DFT results

O-precovered Ru(0001) (0.25 ML, hcp sites, 2×2), Ge atom (bonded to 4 Cl) of intact adsorbed GeCl4, adsorbed at a surface density of 0.99 × 10¹⁴ per cm² by r2SCAN on r2SCAN+rVV10 geometries (remark: at best metastable, as a reacted form is lower) => Ge Bader charge (ground state) 1.86 e, atoms-in-molecules (AIM) charge on Ge with the core vacancy present and its charge counted 1.67 e, Bader electrons gained by the adsorbate upon core-hole creation (overestimates the charge transfer) 1.06
Ge-for-W substitution in amorphous Ru46W28N26, site average by r²SCAN (remark: a learned potential made the glass) => Bader charge of Ge 0.68 e, volume of the Bader basin of Ge 12.3 Å3, atomic magnetic moment of Ge 0 Bohr magnetons, first-neighbour distance of the Ge atom 1.94 Å
alpha-Ge, indium–vacancy pair (In_Ge–V_Ge), at the experimental lattice parameters, charge state -1 by r²SCAN (remark: the ground state's spin is unsure) => Ge Bader charge averaged over 2 atoms located 2.8 Å from the center of the defect -0.09 e, Ge Bader charge averaged over 4 atoms located 2.9 Å from the center of the defect -0.07 e, Ge Bader charge averaged over 9 atoms located 4.2 Å from the center of the defect -0.02 e, Ge Bader charge averaged over 6 atoms located 4.9 Å from the center of the defect 0.00 e